Calculated properties

Al3Ta (I4/mmm, #139), D0₂₂, ideal tension in [111], relaxed transverse and shear stresses; DFT-r2SCAN (remark: past the first instability in r2SCAN); Ta-Al bond length (most elongated bond of this type) under a tensile strain of 15%: 3.204 Å; Ta-Al bond length (most elongated bond of this type) under a tensile strain of 17.5%: 3.261 Å; Ta-Al bond length (most elongated bond of this type) under a tensile strain of 20%: 3.318 Å; Ta-Al bond length (most elongated bond of this type) under a tensile strain of 22.5%: 3.375 Å; Ta-Al bond length (most elongated bond of this type) under a tensile strain of 25%: 3.433 Å; Ta-Al bond length (most elongated bond of this type) under a tensile strain of 27.5%: 3.491 Å